Computed values

In3Al6B2C in C2/m; r2SCAN meta-GGA (remark: doubtful: the cell and its end members may not have kept one structure); formation energy referenced to the R-3m phases of InAl2C and InAl2B 13.39 meV per atom
In3Al6BC2 in C2/m; r2SCAN meta-GGA (remark: doubtful: the cell and its end members may not have kept one structure); formation energy referenced to the R-3m phases of InAl2C and InAl2B -0.544 meV per atom